First-principles data

an O vacancy near the interface of HfO2/SiO2 on Si0.75Ge0.25(001) strained to Si, 2.6 Å into the amorphous SiO2 from interface 1, the upper (001) face of Si0.75Ge0.25 against SiO2, total charge 0, reaction: among the atoms of Si-Si + HF, a step that breaks F-H and forms Hf-O, O-Hf, Si-H and Si-F by r²SCAN+rVV10 (remark: one path at one site in one model; the reactants have a lower arrangement; not checked against measurements) -> energy of the initial state relative to the neutral site alone and HF in the gas 0.04 eV